First-principles data

We ran r2SCAN+U on TaMoO4 (I41md) (temperature: 300) (remark: without scattering by spins) and found that its r2SCAN+U Boltzmann-transport lattice thermal conductivity κl along the highest-κ direction at 300 K is 19.18 W/mK, its r2SCAN+U BTE mean phonon thermal conductivity at 300 K neglecting phonon-isotope scattering is 16.63 W/mK, its BTE-calculated LTC along the a axis at 300 K using r2SCAN+U is 14.97 W/mK, its b-axis lattice thermal conductivity κl at T = 300 K from Boltzmann transport theory at the r²SCAN+U level is 14.97 W/mK and its c-axis lattice thermal conductivity at 300 K from the Boltzmann transport equation with r2SCAN+U is 19.18 W/mK.

We ran r2SCAN+rVV10 on orthorhombic BiSrLi (013) (No. 62) and found that its surface formation energy is 0.74 J/m².